DFT results

intermetallic Ti4NbRu5 [#123] was studied in GGA-PBEsol, where its lowest optical phonon at the zone centre (negative if imaginary) equals 66.87 cm⁻¹.